Simulation summary

When GeSi3C3Sn (space group R3m, #160) (uniaxially strained by -0.5% along [1-100]) is calculated with PBEsol, the density of electronic states g(E) within roughly 0.2 eV on either side of the Fermi level is 0.140 states/eV per atom, the E_strained − E_unstrained is 0.283 meV/atom and the uniaxial stress (tension positive) is -1.233 GPa.
We ran WC on body-centered cubic Mg and found that its density of electronic states g(E) within roughly 0.2 eV on either side of the Fermi level is 0.425 states/eV per atom and its average Fermi velocity is 11.29 10⁵ m/s.
When K2OsI5Br (space group I4mm, #107) is calculated with r2SCAN, the density of electronic states g(E) within roughly 0.2 eV on either side of the Fermi level is 0.257 states/eV per atom, the spin polarization near the Fermi level is -99.75 % and the maximum spin magnetic moment on a single atom is 1.563 Bohr magnetons.
When lead cadmium sulfide (PbCdS2) (space group P4/mmm, #123) is calculated with r2SCAN+rVV10, the density of electronic states g(E) within roughly 0.2 eV on either side of the Fermi level is 0.101 states/eV per atom, the G_VRH is 33.10 GPa, the isotropic Young's modulus in the Voigt–Reuss–Hill (VRH) scheme is 85.45 GPa, the C11 is 110.7 GPa, the C12 is 65.15 GPa and the C13 is 28.75 GPa.
We ran LDA on strontium platinum bismuth phosphide (SrPt2BiP) (space group I4mm, #107) and found that its density of electronic states g(E) within roughly 0.2 eV on either side of the Fermi level is 0.519 states/eV per atom.
When rhombohedral Sb (space group R-3m) (-1.5% biaxial strain in the (0001) plane, other dimensions held) is calculated with SCAN (remark: doubtful), the density of electronic states g(E) within roughly 0.2 eV on either side of the Fermi level is 0.101 states/eV per atom.
When ReSTe (space group R3m, #160) is calculated with r2SCAN+rVV10, the density of electronic states g(E) within roughly 0.2 eV on either side of the Fermi level is 0.790 states/eV per atom, the average Fermi velocity is 2.897 10⁵ m/s, the G_VRH is 19.54 GPa, the isotropic Young's modulus in the Voigt–Reuss–Hill (VRH) scheme is 51.33 GPa, the C11 is 115.5 GPa and the C12 is 22.53 GPa.
We ran LDA on zirconium tin selenide (ZrSnSe4) (space group P-3m1, #164) (keeping the VSnSe4 lattice) and found that its density of electronic states g(E) within roughly 0.2 eV on either side of the Fermi level is 0.173 states/eV per atom.
We ran r2SCAN on Ag2CuSn intermetallic (space group Pm, #6) (-1.2% (001) biaxial strain) and found that its density of electronic states g(E) within roughly 0.2 eV on either side of the Fermi level is 0.247 states/eV per atom and its average in-plane normal stress (+ tensile, − compressive) is -0.996 GPa.
When ruthenium cobalt silicide (RuCoSi4) (space group R-3m, #166) is calculated with WC, the density of electronic states g(E) within roughly 0.2 eV on either side of the Fermi level is 0.329 states/eV per atom.
We ran r2SCAN+rVV10 on WTiSSe3 (space group P3m1, #156) ((0001)-plane biaxial strain: -4.5%, cell clamped out of plane) and found that its density of electronic states g(E) within roughly 0.2 eV on either side of the Fermi level is 0.235 states/eV per atom.
We ran PBEsol on SnGeSi (space group C2/m, #12) (+0.5% (001) biaxial strain) and found that its density of electronic states g(E) within roughly 0.2 eV on either side of the Fermi level is 0.084 states/eV per atom, its E_strained − E_unstrained is 0.391 meV/atom and its average in-plane normal stress (+ tensile, − compressive) is 0.591 GPa.
When palladium nickel germanide (PdNiGe2) (space group Pmn21, #31) (+1.5% (001) biaxial strain) is calculated with rev-vdW-DF2, the density of electronic states g(E) within roughly 0.2 eV on either side of the Fermi level is 0.310 states/eV per atom.
When CoAl2 (space group Cmmm) (on the lattice of TiAl2) is calculated with LDA, the density of electronic states g(E) within roughly 0.2 eV on either side of the Fermi level is 0.703 states/eV per atom.
When delafossite PdCrO2 is calculated with PBE (remark: not the ground state; doubtful), the density of electronic states g(E) within roughly 0.2 eV on either side of the Fermi level is 0.327 states/eV per atom and the spin polarization near the Fermi level is 20.57 %.
When indium gold antimonide (In2Au3Sb5) (space group R3m, #160) is calculated with revTPSS, the density of electronic states g(E) within roughly 0.2 eV on either side of the Fermi level is 0.578 states/eV per atom.
We ran PBEsol on ordered K0.5Na1.5Ga3 (space group I4mm, #107) ((001)-plane biaxial strain: +3%, cell clamped out of plane) (remark: doubtful: the k-mesh, or the interpolation on it, may be too coarse) and found that its density of electronic states g(E) within roughly 0.2 eV on either side of the Fermi level is 0.067 states/eV per atom.
When Sn4C3Ge (space group R3m, #160) is calculated with rev-vdW-DF2, the density of electronic states g(E) within roughly 0.2 eV on either side of the Fermi level is 0.202 states/eV per atom.
When SbPt7 (space group Fm-3m) is calculated with AM05, the density of electronic states g(E) within roughly 0.2 eV on either side of the Fermi level is 1.081 states/eV per atom.
We ran PBE on tantalum molybdenum nitride (Ta3Mo3N4) (space group P4mm, #99) and found that its density of electronic states g(E) within roughly 0.2 eV on either side of the Fermi level is 0.335 states/eV per atom.
We ran PBE on La2Mn2O3Se2 (space group I4/mmm, #139) (non-spin-polarized) and found that its density of electronic states g(E) within roughly 0.2 eV on either side of the Fermi level is 0.925 states/eV per atom and its energy difference ΔE with respect to the ferromagnetically initialised state is 1007 meV per Mn atom.
When tin molybdenum sulfide (SnMoS4) (space group Cm, #8) is calculated with r2SCAN+D3(BJ), the density of electronic states g(E) within roughly 0.2 eV on either side of the Fermi level is 0.289 states/eV per atom.
We ran PBE on TaNbCo6 (space group P4/mmm) (-1.6% biaxial strain in the (001) plane) and found that its density of electronic states g(E) within roughly 0.2 eV on either side of the Fermi level is 0.931 states/eV per atom.
When cobalt indium antimonide (Co2InSb) (space group C2/m, #12) ((100)-plane biaxial strain: -4.5%, cell clamped out of plane) is calculated with PBEsol, the density of electronic states g(E) within roughly 0.2 eV on either side of the Fermi level is 0.794 states/eV per atom, the E_strained − E_unstrained is 75.96 meV/atom and the average in-plane normal stress (+ tensile, − compressive) is -18.71 GPa.
When PtSeTe (space group P-6m2, #187) is calculated with LDA, the density of electronic states g(E) within roughly 0.2 eV on either side of the Fermi level is 0.545 states/eV per atom.
We ran rSCAN on AlMoN2 (space group P-3m1) (on the lattice of CrMoN2) and found that its density of electronic states g(E) within roughly 0.2 eV on either side of the Fermi level is 0.260 states/eV per atom and its average Fermi velocity is 6.593 10⁵ m/s.
When Fe2Co3Ni2 intermetallic (space group I4mm, #107) is calculated with PBE, the density of electronic states g(E) within roughly 0.2 eV on either side of the Fermi level is 0.971 states/eV per atom, the spin polarization near the Fermi level is -60.25 % and the maximum spin magnetic moment on a single atom is 2.525 Bohr magnetons.
When VNi3 intermetallic (space group I4/mmm, #139) (keeping the VPd3 lattice) is calculated with PBE, the density of electronic states g(E) within roughly 0.2 eV on either side of the Fermi level is 0.977 states/eV per atom, the average Fermi velocity is 2.054 10⁵ m/s and the maximum spin magnetic moment on a single atom is 0.000 Bohr magnetons.
We ran LDA on ordered W0.4Mo0.6 (space group C2/m, #12) and found that its density of electronic states g(E) within roughly 0.2 eV on either side of the Fermi level is 0.584 states/eV per atom.
When ordered W0.5Mo0.5S3 (space group P4/mmm, #123) is calculated with r2SCAN, the density of electronic states g(E) within roughly 0.2 eV on either side of the Fermi level is 0.616 states/eV per atom.
When cubic HfH2 is calculated with r2SCAN, the density of electronic states g(E) within roughly 0.2 eV on either side of the Fermi level is 0.390 states/eV per atom and the average Fermi velocity is 2.918 10⁵ m/s.
When MoPtS4 (space group P-6m2) is calculated with PBE+D3(BJ), the density of electronic states g(E) within roughly 0.2 eV on either side of the Fermi level is 0.528 states/eV per atom.